Crystal	Symmetry	System	Method	Remark	Result
Ga8P3As5	Amm2	-	LDA	-	m_h* (harmonic average over directions) 0.131 m0
SnBaO₂	No. 99	-	GGA-PBE	doubtful	m_h* (harmonic average over directions) 0.866 m0
ZnMgY₄Se₈	No. 216	-	vdW-DF	-	m_h* (harmonic average over directions) 0.447 m0
Sn₂ZrPb₃O₉	No. 164	-	GGA-PBE	doubtful	m_h* (harmonic average over directions) 1.614 m0
AlB₃N₄	No. 115	-	r²SCAN	-	m_h* (harmonic average over directions) 0.834 m0
Ti₃N₂O₃	No. 8	(010)-plane biaxial strain: +1%, cell clamped out of plane	r²SCAN	-	m_h* (harmonic average over directions) 1.054 m0; E_strain 2.678 meV per atom; mean biaxial stress (tension positive) 4.186 GPa
SrTiO3	P4/mbm	on the lattice of SrHfO3	LDA	doubtful	m_h* (harmonic average over directions) 1.227 m0
cubic perovskite CdCsF₃	-	(111)-plane biaxial strain: +3%, cell clamped out of plane	r²SCAN	doubtful	m_h* (harmonic average over directions) 1.176 m0